YZnAsO (space group P4/nmm), temperature: 300 | Boltzmann equation in r2SCAN | isotropic average of the lattice thermal conductivity at room temperature at the r2SCAN level 5.2 W m⁻¹ K⁻¹ | lowest principal lattice thermal conductivity at room temperature from the phonon Boltzmann equation with r2SCAN force constants 2.81 W m⁻¹ K⁻¹ | κ_L,max/κ_L,min at room temperature (r2SCAN, BTE) 2.29 | average phonon broadening relative to mode frequency at room temperature from the BTE with the r2SCAN functional 2.5 % | off-diagonal share of the lattice thermal conductivity at room temperature from r2SCAN Boltzmann transport 3 %
Th3P2N2 (space group R-3m) | Boltzmann equation in r2SCAN | isotropic average of the lattice thermal conductivity at room temperature at the r2SCAN level 12.3 W m⁻¹ K⁻¹
monoclinic Ho₃SbO₃ (space group C2/m), temperature: 300 | Boltzmann equation in r2SCAN | isotropic average of the lattice thermal conductivity at room temperature at the r2SCAN level 2.27 W m⁻¹ K⁻¹ | lowest principal lattice thermal conductivity at room temperature from the phonon Boltzmann equation with r2SCAN force constants 1.77 W m⁻¹ K⁻¹ | κ_L,max/κ_L,min at room temperature (r2SCAN, BTE) 1.75 | mean fractional phonon linewidth ⟨Γ/ω⟩ at room temperature from r²SCAN 3.8 % | off-diagonal share of the lattice thermal conductivity at room temperature from r2SCAN Boltzmann transport 11 %
YbMg4S5 (space group R-3m), temperature: 300 | Boltzmann equation in r2SCAN | isotropic average of the lattice thermal conductivity at room temperature at the r2SCAN level 4.4 W m⁻¹ K⁻¹
monoclinic Na₂Ca₅I₁₂ (space group C2/m), temperature: 300 | Boltzmann equation in r2SCAN | isotropic average of the lattice thermal conductivity at room temperature at the r2SCAN level 0.37 W m⁻¹ K⁻¹ | lowest principal lattice thermal conductivity at room temperature from the phonon Boltzmann equation with r2SCAN force constants 0.19 W m⁻¹ K⁻¹ | κ_L,max/κ_L,min at room temperature (r2SCAN, BTE) 2.54 | average phonon broadening relative to mode frequency at room temperature from the BTE with the r2SCAN functional 6.3 % | off-diagonal share of the lattice thermal conductivity at room temperature from r2SCAN Boltzmann transport 33 %
α-BeH2 (space group Ibam), temperature: 300 | Boltzmann equation in r2SCAN | isotropic average of the lattice thermal conductivity at room temperature at the r2SCAN level 15.9 W m⁻¹ K⁻¹ | lowest principal lattice thermal conductivity at room temperature from the phonon Boltzmann equation with r2SCAN force constants 12.29 W m⁻¹ K⁻¹ | κ_L,max/κ_L,min at room temperature (r2SCAN, BTE) 1.52 | average phonon broadening relative to mode frequency at room temperature from the BTE with the r2SCAN functional 2.6 % | off-diagonal share of the lattice thermal conductivity at room temperature from r2SCAN Boltzmann transport 4 %
orthorhombic LuCo₃O₆ (space group Cmcm), temperature: 300 | Boltzmann equation in r2SCAN | isotropic average of the lattice thermal conductivity at room temperature at the r2SCAN level 34.0 W m⁻¹ K⁻¹ | lowest principal lattice thermal conductivity at room temperature from the phonon Boltzmann equation with r2SCAN force constants 14.23 W m⁻¹ K⁻¹ | κ_L,max/κ_L,min at room temperature (r2SCAN, BTE) 3.37 | average phonon broadening relative to mode frequency at room temperature from the BTE with the r2SCAN functional 0.6 % | off-diagonal share of the lattice thermal conductivity at room temperature from r2SCAN Boltzmann transport 1 %
tetragonal CuInSn₂P₄ (space group I4̄), temperature: 300 | Boltzmann equation in r2SCAN | isotropic average of the lattice thermal conductivity at room temperature at the r2SCAN level 32.3 W m⁻¹ K⁻¹
cubic NaCaSb (space group F4̄3m), temperature: 300 | Boltzmann equation in r2SCAN | isotropic average of the lattice thermal conductivity at room temperature at the r2SCAN level 5.4 W m⁻¹ K⁻¹ | lowest principal lattice thermal conductivity at room temperature from the phonon Boltzmann equation with r2SCAN force constants 5.39 W m⁻¹ K⁻¹ | κ_L,max/κ_L,min at room temperature (r2SCAN, BTE) 1.00 | average phonon broadening relative to mode frequency at room temperature from the BTE with the r2SCAN functional 1.3 % | off-diagonal share of the lattice thermal conductivity at room temperature from r2SCAN Boltzmann transport 2 %
cubic K₄Al₃Si₃O₁₂Cl (space group P4̄3n), temperature: 300 | Boltzmann equation in r2SCAN | isotropic average of the lattice thermal conductivity at room temperature at the r2SCAN level 2.33 W m⁻¹ K⁻¹ | lowest principal lattice thermal conductivity at room temperature from the phonon Boltzmann equation with r2SCAN force constants 2.33 W m⁻¹ K⁻¹ | κ_L,max/κ_L,min at room temperature (r2SCAN, BTE) 1.00 | average phonon broadening relative to mode frequency at room temperature from the BTE with the r2SCAN functional 2.8 % | off-diagonal share of the lattice thermal conductivity at room temperature from r2SCAN Boltzmann transport 24 %
stannite-type CuZn₂GaS₄, temperature: 300 | Boltzmann equation in r2SCAN | isotropic average of the lattice thermal conductivity at room temperature at the r2SCAN level 16.2 W m⁻¹ K⁻¹ | lowest principal lattice thermal conductivity at room temperature from the phonon Boltzmann equation with r2SCAN force constants 15.87 W m⁻¹ K⁻¹ | κ_L,max/κ_L,min at room temperature (r2SCAN, BTE) 1.06 | average phonon broadening relative to mode frequency at room temperature from the BTE with the r2SCAN functional 2.3 % | off-diagonal share of the lattice thermal conductivity at room temperature from r2SCAN Boltzmann transport 1 %
normal spinel Mg₂TiO₄, temperature: 300 | Boltzmann equation in r2SCAN | isotropic average of the lattice thermal conductivity at room temperature at the r2SCAN level 28.2 W m⁻¹ K⁻¹ | lowest principal lattice thermal conductivity at room temperature from the phonon Boltzmann equation with r2SCAN force constants 28.19 W m⁻¹ K⁻¹ | κ_L,max/κ_L,min at room temperature (r2SCAN, BTE) 1.00 | average phonon broadening relative to mode frequency at room temperature from the BTE with the r2SCAN functional 0.9 % | off-diagonal share of the lattice thermal conductivity at room temperature from r2SCAN Boltzmann transport 2 %
cubic Rb₂WO₄ (space group Fd3̄m), temperature: 300 | Boltzmann equation in r2SCAN | isotropic average of the lattice thermal conductivity at room temperature at the r2SCAN level 1 W m⁻¹ K⁻¹ | lowest principal lattice thermal conductivity at room temperature from the phonon Boltzmann equation with r2SCAN force constants 1.00 W m⁻¹ K⁻¹ | κ_L,max/κ_L,min at room temperature (r2SCAN, BTE) 1.00 | average phonon broadening relative to mode frequency at room temperature from the BTE with the r2SCAN functional 6.5 % | off-diagonal share of the lattice thermal conductivity at room temperature from r2SCAN Boltzmann transport 25 %
trigonal Li₂HfF₆ (space group P3̄1m), temperature: 300 | Boltzmann equation in r2SCAN | isotropic average of the lattice thermal conductivity at room temperature at the r2SCAN level 3.3 W m⁻¹ K⁻¹ | lowest principal lattice thermal conductivity at room temperature from the phonon Boltzmann equation with r2SCAN force constants 3.01 W m⁻¹ K⁻¹ | κ_L,max/κ_L,min at room temperature (r2SCAN, BTE) 1.25 | average phonon broadening relative to mode frequency at room temperature from the BTE with the r2SCAN functional 5.1 % | off-diagonal share of the lattice thermal conductivity at room temperature from r2SCAN Boltzmann transport 12 %
RuTe2 (space group Pa-3), temperature: 300 | Boltzmann equation in r2SCAN | isotropic average of the lattice thermal conductivity at room temperature at the r2SCAN level 17.04 W m⁻¹ K⁻¹
orthorhombic NaCaVO₄ (space group Cmcm), temperature: 300 | Boltzmann equation in r2SCAN | isotropic average of the lattice thermal conductivity at room temperature at the r2SCAN level 2.9 W m⁻¹ K⁻¹ | lowest principal lattice thermal conductivity at room temperature from the phonon Boltzmann equation with r2SCAN force constants 2.35 W m⁻¹ K⁻¹ | κ_L,max/κ_L,min at room temperature (r2SCAN, BTE) 1.53 | average phonon broadening relative to mode frequency at room temperature from the BTE with the r2SCAN functional 5.3 % | off-diagonal share of the lattice thermal conductivity at room temperature from r2SCAN Boltzmann transport 20 %
rhombohedral Na₃MoO₃F₃ (space group R3) | Boltzmann equation in r2SCAN | isotropic average of the lattice thermal conductivity at room temperature at the r2SCAN level 2.09 W m⁻¹ K⁻¹
orthorhombic AgZn₂InS₄ (space group Pmn2₁), temperature: 300 | Boltzmann equation in r2SCAN | isotropic average of the lattice thermal conductivity at room temperature at the r2SCAN level 3.94 W m⁻¹ K⁻¹ | lowest principal lattice thermal conductivity at room temperature from the phonon Boltzmann equation with r2SCAN force constants 3.47 W m⁻¹ K⁻¹ | κ_L,max/κ_L,min at room temperature (r2SCAN, BTE) 1.24 | average phonon broadening relative to mode frequency at room temperature from the BTE with the r2SCAN functional 1.5 % | off-diagonal share of the lattice thermal conductivity at room temperature from r2SCAN Boltzmann transport 3 %
orthorhombic Na₂Pb₂O₅ (space group Cmcm), temperature: 300 | Boltzmann equation in r2SCAN | isotropic average of the lattice thermal conductivity at room temperature at the r2SCAN level 3.56 W m⁻¹ K⁻¹ | lowest principal lattice thermal conductivity at room temperature from the phonon Boltzmann equation with r2SCAN force constants 1.59 W m⁻¹ K⁻¹ | κ_L,max/κ_L,min at room temperature (r2SCAN, BTE) 4.28 | mean fractional phonon linewidth ⟨Γ/ω⟩ at room temperature from r²SCAN 3.9 % | off-diagonal share of the lattice thermal conductivity at room temperature from r2SCAN Boltzmann transport 10 %
orthorhombic LiBeVO₄ (space group Cmcm), temperature: 300 | Boltzmann equation in r2SCAN | isotropic average of the lattice thermal conductivity at room temperature at the r2SCAN level 7.2 W m⁻¹ K⁻¹ | lowest principal lattice thermal conductivity at room temperature from the phonon Boltzmann equation with r2SCAN force constants 3.05 W m⁻¹ K⁻¹ | κ_L,max/κ_L,min at room temperature (r2SCAN, BTE) 4.93 | average phonon broadening relative to mode frequency at room temperature from the BTE with the r2SCAN functional 6.4 % | off-diagonal share of the lattice thermal conductivity at room temperature from r2SCAN Boltzmann transport 7 %
cubic PtGeSe (space group P2₁3), temperature: 300 | Boltzmann equation in r2SCAN | isotropic average of the lattice thermal conductivity at room temperature at the r2SCAN level 17.3 W m⁻¹ K⁻¹
orthorhombic Li₂Ti₂O₅ (space group Ccc2) | Boltzmann equation in r2SCAN | isotropic average of the lattice thermal conductivity at room temperature at the r2SCAN level 5.4 W m⁻¹ K⁻¹
MoPN (space group P3m1), temperature: 300 | Boltzmann equation in r2SCAN | isotropic average of the lattice thermal conductivity at room temperature at the r2SCAN level 91.4 W m⁻¹ K⁻¹ | lowest principal lattice thermal conductivity at room temperature from the phonon Boltzmann equation with r2SCAN force constants 79.89 W m⁻¹ K⁻¹ | κ_L,max/κ_L,min at room temperature (r2SCAN, BTE) 1.43 | average phonon broadening relative to mode frequency at room temperature from the BTE with the r2SCAN functional 0.2 % | off-diagonal share of the lattice thermal conductivity at room temperature from r2SCAN Boltzmann transport 0.0 %
omeiite (OsAs₂), temperature: 300 | Boltzmann equation in r2SCAN | isotropic average of the lattice thermal conductivity at room temperature at the r2SCAN level 29.5 W m⁻¹ K⁻¹ | lowest principal lattice thermal conductivity at room temperature from the phonon Boltzmann equation with r2SCAN force constants 27.57 W m⁻¹ K⁻¹ | κ_L,max/κ_L,min at room temperature (r2SCAN, BTE) 1.12 | average phonon broadening relative to mode frequency at room temperature from the BTE with the r2SCAN functional 0.3 % | off-diagonal share of the lattice thermal conductivity at room temperature from r2SCAN Boltzmann transport 0.0 %